1. gaseous Ir(MeCp)(CO)2, name: dicarbonyl(methylcyclopentadienyl)iridium: ωB97M-V//ωB97X-D3(BJ) C 2p character of the added electron's orbital in the geometry-optimised anion 42 %, Ir 5d character of the added electron's orbital in the geometry-optimised anion 25 %, O 2p character of the added electron's orbital in the geometry-optimised anion 12 %, C 2s character of the added electron's orbital in the geometry-optimised anion 11 %, fraction of the excess-electron orbital not spanned by the occupied free-atom shells at the anion equilibrium geometry 8 %, r_rms (added-electron orbital, anion at its optimized geometry) 2.3 Å
2. gaseous 1,3-C4F6, name: hexafluoro-1,3-butadiene: ωB97M-V//ωB97X-D3(BJ) C 2p character of the added electron's orbital in the geometry-optimised anion 71 %, F 2p character of the added electron's orbital in the geometry-optimised anion 16 %, C 2s character of the added electron's orbital in the geometry-optimised anion 8 %, r_rms (added-electron orbital, anion at its optimized geometry) 2.2 Å